{"formula": "hexagonal Sc2Pd3Ag3", "sg": "P63/mmc, No. 194", "xc": "r2SCAN", "absorption cross section per particle volume (C_abs/V) for a small sphere immersed in water, 400 to 700 nm [μm²/μm³]": 13, "absorption cross section per particle volume (C_abs/V) for a small sphere immersed in water, 700 to 1350 nm [μm²/μm³]": 4.5}
{"formula": "tetragonal LiBaCuAs2", "sg": "I-4m2, No. 119", "xc": "r2SCAN", "Ba 5d projected DOS at the Fermi level (states/eV per Ba atom)": 0.11, "Cu 3d projected DOS at the Fermi level (states/eV per Cu atom)": 0.050, "As 4s projected DOS at the Fermi level (states/eV per As atom)": 0.017, "As 4p projected DOS at the Fermi level (states/eV per As atom)": 0.15}
{"formula": "tetragonal Sr5Ag2Zn", "sg": "I4/mcm, No. 140", "xc": "r2SCAN", "elastic stiffness C11 [GPa]": 37.6, "elastic stiffness C12 [GPa]": 15.9, "elastic stiffness C13 [GPa]": 17.3, "elastic stiffness C33 [GPa]": 31.4, "elastic stiffness C44 [GPa]": 12.7, "elastic stiffness C66 [GPa]": 13.4}
{"formula": "orthorhombic DyMnCu4P3", "sg": "Pnma, No. 62", "xc": "r2SCAN", "electric field gradient (EFG) Vzz at manganese nuclei [×10²¹ V/m²]": -1.71, "EFG asymmetry parameter η at the Mn site": 0.04, "absolute value of the nuclear quadrupole coupling constant of manganese [MHz]": 13.6, "highest-frequency Mn NQR line [MHz]": 4.08}
{"formula": "orthorhombic Eu2Rh5B4", "sg": "Fmmm, No. 69", "xc": "r2SCAN", "real part of the relative permittivity at 633 nm": -0.06, "imaginary dielectric function ε2(633 nm)": 21}
{"formula": "hexagonal CsGa3(SeO3)2F6", "sg": "P63mc, No. 186", "xc": "r2SCAN", "electron effective mass in the ab plane [m_e]": 3.9, "effective mass of electrons along the crystallographic c axis [m_e]": 7.5}
{"formula": "cubic SrUF6", "sg": "Fm-3m, No. 225", "xc": "r2SCAN+U", "energy offset ΔE to the next same-spin valence band [eV]": 0.22}
{"formula": "La2SnBi5", "sg": "Cmmm", "xc": "r2SCAN+rVV10", "plasma frequency [eV]": 5.73, "r.m.s. Fermi speed [×10⁵ m/s]": 8.43, "resistivity–mean free path product (ρλ) [×10⁻¹⁶ Ω m²]": 13.4, "lowest free-carrier plasma energy [eV]": 5.65, "ωp,max [eV]": 5.77, "ρ × λ (best axis) [×10⁻¹⁶ Ω m²]": 13.3}
{"formula": "orthorhombic La3Mg2Au2Si4", "sg": "Immm, No. 71", "xc": "r2SCAN", "colour parameter L*": 77, "a* value": -1, "CIELAB b* (+ yellow, − blue)": 1, "colour coordinate C* (CIELAB)": 1}
{"formula": "monoclinic ZnFeGe2O6", "sg": "P21/c, No. 14", "xc": "r2SCAN+U", "me* (DOS) [m_e]": 0.34, "effective conduction band density of states (300 K) [cm^-3]": 4.9e+18, "energy distance to the next-lowest conduction band with the same spin orientation [eV]": 1.78, "DOS effective mass m*_DOS (holes) [m_e]": 20, "VB effective density of states at 300 K [cm^-3]": 2.3e+21, "energy offset ΔE to the next same-spin valence band [eV]": 0.00}
{"formula": "tetragonal La2Ru4Ge3P", "sg": "P4mm, No. 99", "xc": "r2SCAN", "minimum Ru–P interatomic distance [Å]": 2.34, "minimum Ru–Ge interatomic distance [Å]": 2.42, "minimum La–Ru interatomic distance [Å]": 3.26, "minimum La–Ge interatomic distance [Å]": 3.29}
{"formula": "PbInI2Cl", "sg": "Cmcm", "xc": "HSE06", "computed Eg^dir [eV]": 2.81, "computed band gap in the presence of spin-orbit coupling [eV]": 2.06, "computed minimum direct band gap with spin-orbit coupling [eV]": 2.06}
{"formula": "Pt3Cu", "sg": "Cmmm", "xc": "r2SCAN", "mean atoms-in-molecules (AIM) basin volume for Pt [Å³]": 15.8, "mean atoms-in-molecules (AIM) basin volume for Cu [Å³]": 10.4}
{"formula": "rhombohedral Mn4FeCo10Si5", "sg": "R-3m, No. 166", "xc": "r2SCAN", "volume [Å3/atom]": 10.9}
{"formula": "rhombohedral CaC2", "sg": "R-3m, No. 166", "xc": "r2SCAN", "NN C–C separation [Å]": 1.25, "minimum Ca–C interatomic distance [Å]": 2.60}
{"formula": "orthorhombic RbKAuAs", "sg": "Ama2, No. 40", "xc": "r2SCAN+rVV10", "mean atoms-in-molecules (AIM) basin volume for Rb [Å³]": 28.1, "mean atoms-in-molecules (AIM) basin volume for K [Å³]": 23.1, "mean atoms-in-molecules (AIM) basin volume for Au [Å³]": 32.7, "mean atoms-in-molecules (AIM) basin volume for As [Å³]": 37.3}